Within CCSD(T)//ωB97X-D3(BJ), gaseous SiOF2 (name: difluorooxosilicon) is found to have an ionization energy without geometry relaxation of 12.27 eV and an adiabatic ionization potential of 11.66 eV.
Within DFT (r2SCAN), a Zn atom (bonded to 4 O; 3.09 Å from the defect) at an O vacancy holding one H (charge -1; as H on metal; the missing O was bonded to 2 Ga and 1 Zn; nearest metals Ga at 1.8 Å, Ga at 1.9 Å, Zn at 2.4 Å, Zn at 3.1 Å and Zn at 3.3 Å) in amorphous InGaZnO4 of low density (5.24 g/cm³) (remark: such values missed their lab check; a learned potential made the glass; metals trap two of the electrons, and in HSE06 such forms are almost never as stable as charge +1) is found to have an electric quadrupole interaction constant C_Q(⁶⁷Zn) of 28.1 MHz and an asymmetry parameter η of the electric field gradient tensor of 0.13.
Within RPBE//rev-vdW-DF2, Al(CH$_{3}$)$_{2}$Cl adsorbed on the Al-terminated (001) face of θ-CuAl$_{2}$ after preadsorption of 6.8 CH$_{3}$ species per nm² (lateral cell area: 1.46 nm²) (remark: the same calculation in rev-vdW-DF2 missed its lab check on clean surfaces; the surface itself rearranges) is found to have an E$_{ad}$ (negative = bound) of 0.16 eV.
The reaction RuCp2 → Ru(C5H5)* + C5H5* (RuCp2 = bis(cyclopentadienyl)ruthenium) on a-Ta$_{2}$O$_{5}$ (4.7 OH/nm²) (slab cell with a surface area of 1.27 nm²) was studied in HSE06-D3(BJ)//r2SCAN+rVV10 (remark: not checked against measurements; one patch of a glass that a learned potential made; the slab has a lower form), where its reaction energy with the products still adsorbed, referenced to the separated reactants equals 1.02 eV.
tetragonal (P42/nmc) Hf0.5Zr0.5O2 with Sc on 6.25% of the cation sites and compensating vacancies on 1.56% of the O sites (clamped to the polar phase's (111) plane at -3% biaxial strain, in its own lowest orientation, one quasi-random Hf15Zr15Sc2O63 cell) was studied in DFT (PBEsol) (remark: the same calculation in r2SCAN+rVV10 missed its lab check; the tetragonal cell is distorted, and is tetragonal only on average), where its film energy relative to the polar orthorhombic phase (Pca2_1) film equals -34.1 meV per formula unit.
Within ωB97M-V//ωB97X-D3(BJ), the gas-phase dissociative electron attachment e⁻ + PH2(SMe) → PH2⁻ + SMe (remark: not checked against measurements) is found to have a 0 K thermochemical threshold energy of 1.52 eV.
The band of the rock of CH3 bonded to C (the lower in wavenumber of 2 such; 2 modes per cell) at the reacting site after the step O-H* + Hf(MeCp)2Me(OMe) → O-Hf(MeCp)2(OMe)* + CH4 on hydroxylated α-Al2O3(0001), with 15.3 bridging OH per nm² (1.4 nm² cell) was studied in r2SCAN+rVV10 (remark: not checked against measurements; the product may have lower forms), where its absolute IR intensity A per cell (E-field perpendicular to the surface) equals 0.3 km/mol.
Within B3LYP-D4/C-PCM, the intermediate in the aqueous cleavage of the Si-O bond of Si(OSiH3)2F-OSiH3 (a cluster model of SiO2) by HO2⁻ (keeping its O-O bond) (3 further explicit waters, etchant at 1 mol/L, associative path; at this point: adduct) is found to have a Si–O(leaving group) distance of 1.664 Å.
Within transition-state theory on rev-vdW-DF2//r2SCAN+rVV10, the reaction O-H* + MoCl5 → O-MoCl4* + HCl at a full inhibitor layer of ethanol (bound by EtOH + OH* → C2H5O* + H2O; 5.9 per nm²), less one molecule per cell, on a-HfO$_{2}$ (6.7 OH/nm²) (1.19 nm² surface unit cell, gas-phase pressure of 10 Pa) (remark: not checked against measurements; from a constrained structure, not a true saddle; its electronic state is in doubt; one patch of a glass that a learned potential made; the separated products may be too high; with estimated vibrations) is found to have a base-10 logarithm of the per-site net rate in s⁻¹ at 250 °C, assuming no competing reactions of -2.1, a base-10 logarithm of the per-site net rate in s⁻¹ at 400 °C, assuming no competing reactions of -1.6 and a base-10 logarithm of the per-site net rate in s⁻¹ at 550 °C, assuming no competing reactions of -1.6.
Within r2SCAN+rVV10//rev-vdW-DF2, adsorbed CH on Si-terminated Mo$_{5}$Si$_{3}$(110) (remark: the same calculation in rev-vdW-DF2 missed its lab check) is found to have a formation energy with CH$_{4}$(g) and H$_{2}$(g) as reference states of 1.03 eV.
Within PBE0-D3(BJ)//ωB97X-D3(BJ), the gas-phase DEA reaction AlFCl + e⁻ → AlF + Cl⁻ (remark: not checked against measurements) is found to have a 0 K thermochemical threshold energy of -0.52 eV.
The reaction [C4H9S]* + Ru(PhEt)(Et-chd) → [C4H9S]Ru(PhEt)* + Et-chd (Ru(PhEt)(Et-chd) = (1-ethyl-1,4-cyclohexadiene)(ethylbenzene)ruthenium) at a full inhibitor layer of butanethiol (bound by BuSH → C4H9S* + ½ H2; 5.7 per nm²) on bare Ru(0001) (1.57 nm² cell) was studied in rev-vdW-DF2//r2SCAN+rVV10 (remark: not checked against measurements; from a constrained structure, not a true saddle; its electronic state is in doubt), where its TS energy relative to separated reactants equals 7.06 eV and its activation barrier relative to the adsorbed state equals 7.56 eV.
Within DFT (r2SCAN), an isolated [001] wire in vacuum, 0.44 nm in diameter, of tungsten silicide (I4/mmm) (9 atoms per unit cell, composition W$_{3}$Si$_{6}$) (remark: partly reconstructed from the ideal cut; magnetic here, unlike the bulk, perhaps spuriously) is found to have a mean bond-length relaxation (d$_{relaxed}$ − d$_{ideal}$)/d$_{ideal}$ from the ideal cut of -0.5 % and a maximum internuclear distance across the wire of 3.1 Å.
The Al$_\text{i}$ defect in Al$_{3}$Ru$_{2}$ (I4/mmm) (Al-Al split interstitial at an Al site, axis close to ⟨010⟩) was studied in RPBE + dilute-defect thermodynamics (remark: not checked against measurements; uses lower magnetic states in which it wasn't relaxed), where its effective defect formation energy E$_{f}$,eff from the local Arrhenius slope of concentration at 300 °C, stoichiometric compound equals 4.82 eV, its effective defect formation energy E$_{f}$,eff from the local Arrhenius slope of concentration at 300 °C, off-stoichiometric with 0.2 at.% excess Al equals 4.12 eV and its effective defect formation energy E$_{f}$,eff from the local Arrhenius slope of concentration at 300 °C, off-stoichiometric with 0.2 at.% excess Ru equals 5.54 eV.
gaseous MePO3H2⁺ (doublet, cation of: methylphosphonic acid) was studied in ωB97X-D3(BJ), where its Hirshfeld group charge of CH$_{3}$ equals 0.21 e, its net Hirshfeld charge on the P atom equals 0.62 e, its Hirshfeld charge q(OH) per group equals 0.1 e, its stockholder (Hirshfeld) charge on the O atom that carries no H equals -0.04 e, its unpaired spin population on the CH$_{3}$ group from Hirshfeld analysis equals 0.00 and its Hirshfeld spin density on P equals 0.04.
Al8Mo3 (C2/m) (0.2 at.% excess Al, cell with β = 101°) was studied in r2SCAN + transition-state theory with r2SCAN vibrations (remark: this method missed its lab check on diffusion in compounds; a lower path may exist; uses lower magnetic states in which it wasn't relaxed), where its E$_{a}$ of Mo net-transport diffusivity (not tracer) at 300 °C, ∥ c equals 4.85 eV, its base-10 logarithm of the net-transport diffusion coefficient of molybdenum along [001], as distinct from its tracer value, in cm²/s at 100 °C equals -66.1, its base-10 logarithm of the net-transport diffusion coefficient of molybdenum along [001], as distinct from its tracer value, in cm²/s at 300 °C equals -43.2, its base-10 logarithm of the net-transport diffusion coefficient of molybdenum along [001], as distinct from its tracer value, in cm²/s at 400 °C equals -36.9, its pre-exponential factor of the net-transport (non-tracer) diffusion coefficient of Mo along the c axis equals 0.3 cm²/s and its activation volume for net-transport (non-tracer) diffusion of Mo along the c axis equals 0.97 atomic volumes.
Within RPBE on rescaled PBEsol geometries, the B step (close-packed, with a triangular microfacet) on the (111) surface of Al (Fm-3m) (unreconstructed, one layer high, from the vicinal (331) surface with terraces 5.7 Å wide) (remark: rough, as it depends on the slab's thickness; such dipoles came out smaller than the few measured ones) is found to have a step dipole moment per repeat unit (positive when it reduces the work function) of 0.005 D.
Within HSE06-D3(BJ)//r2SCAN+rVV10 with a CCSD(T) cluster correction, the etch step (*Si)GeCl3 + H(g) → *Si• + GeHCl3(g) (H• breaking the last Ge-Si back bond, from the Ge side) on Si(111), with one H on each top Si atom (1.15 nm² cell) (remark: not checked against measurements; its electronic state is in doubt) is found to have an energy of the adsorbed product state with respect to the separated reactants of -0.80 eV and a reaction energy of the product desorption step of 0.41 eV.
Within HSE06-D3(BJ)//r2SCAN+rVV10, the reaction Hf* + F* + Hacnac(g) → Hf(acnac)* + HF(g) (acnac = 4-iminopent-2-en-2-olate) at a top Hf atom (originally bonded to 6 F) on (100)-oriented HfF$_{4}$ surface (A = 1.52 nm² per surface cell) (remark: not checked against measurements) is found to have a ligand-uptake reaction energy of -1.17 eV.
A C atom (bonded to O and S, and to Ir of the surface) of intact adsorbed COS on Ir(111) slab with a p(2×2) array of O adatoms in threefold fcc positions (¼ monolayer) (adsorbed at a surface density of 0.98 × 10¹⁴ per cm²) was studied in r2SCAN+rVV10 (remark: at best metastable, as a reacted form is lower), where its bonded C–O distance equals 1.19 Å, its bonded C–S distance equals 1.77 Å, its d(C–Ir_surf) equals 2.11 Å and its height along the surface normal, measured from the adsorbate-free slab's topmost heavy atom equals 0.9 Å.
a single gas-phase pair of neutral Nb and Mo atoms (unrestricted formalism, lowest electronic state obtained) was studied in scalar-relativistic r2SCAN, where its N$_{α}$ − N$_{β}$ at R = 0.9 Å equals 1, its N$_{α}$ − N$_{β}$ at R = 1 Å equals 1, its N$_{α}$ − N$_{β}$ at R = 1.1 Å equals 1, its N$_{α}$ − N$_{β}$ at R = 1.2 Å equals 1, its N$_{α}$ − N$_{β}$ at R = 1.3 Å equals 1 and its N$_{α}$ − N$_{β}$ at R = 1.4 Å equals 1.
CHCOH/Cu(111) was studied in RPBE//rev-vdW-DF2 (remark: the same calculation in rev-vdW-DF2 missed its lab check on binding energies), where its adsorption free energy in the harmonic approximation at 200 °C and 10 Pa equals 0.21 eV, its adsorption free energy in the harmonic approximation at 300 °C and 10 Pa equals 0.49 eV and its adsorption free energy in the harmonic approximation at 400 °C and 10 Pa equals 0.76 eV.
Within optB88-vdW//rev-vdW-DF2, the reaction 2 Al(CH3)3(g) + MoO2F2(g) → Mo(s) + 2 AlF(g) + 2 CO(g) + 3 H2(g) + 4 CH3(g) (remark: this method missed its lab check, putting depositions too far uphill) is found to have a reaction energy (electronic) of 11.74 eV, a Δ$_{r}$G at 200 °C, p$_{i}$ = 1 bar for every gas of 5.82 eV, a Δ$_{r}$G at 300 °C, p$_{i}$ = 1 bar for every gas of 4.79 eV and a Δ$_{r}$G at 400 °C, p$_{i}$ = 1 bar for every gas of 3.77 eV.
The Ag$_\text{Zn}$ defect in zinc monoxide (charge +1, spin 1, about Cs symmetry, nucleus: O with 4 Zn at 1.95 to 1.98 Å, 5.1 Å from the atom with the most spin, mean of 2 alike) was studied in DD-PBE0 on HSE06 geometries, where its a$_{iso}$(¹⁷O) equals -1.02 MHz, its ¹⁷O anisotropic hfi parameter (A∥ − a)/2 equals -1.77 MHz, its nuclear quadrupole coupling constant of ¹⁷O equals -0.53 MHz and its Voronoi spin population of the atom equals 0.019 electrons.